Simulation summary

Calculations on a surface Hf atom (bonded to 6 O, and to N of the adsorbate; 1.2 Å below the adsorbate-free surface's top heavy atom) beside intact adsorbed NF3 on surface-hydroxylated m-HfO2(001) (7.6 OH_br/nm²) (areal coverage of 0.95 per square nanometer) with HSE06 ΔSCF on r2SCAN+rVV10 geometries (remark: its lab check passed, but had no case like this; at best metastable, as a reacted form is lower; less sure for a transition metal in a compound) yield a ΔE_B(Hf 4f7/2) relative to the substrate line of 0.04 eV.